amorphous InGaZnO4 (cooled at 270 K/ps), In atom (bonded to 6 O; 3.75 Å from the defect) at an O vacancy (charge 0; the missing O was bonded to 2 In and 1 Ga; nearest metals In at 1.7 Å, In at 1.8 Å, Ga at 2.4 Å, Ga at 3.5 Å and In at 3.7 Å); DFT-r2SCAN (remark: not checked against measurements; a learned potential made the glass; includes a lasting rearrangement of the glass; with the core hole its sign may differ); initial-state In 1s core-level binding energy shift relative to the In average in the defect-free film 0.21 eV; In 1s binding energy shift without final-state effects, relative to the same atom in the absence of the defect 0.05 eV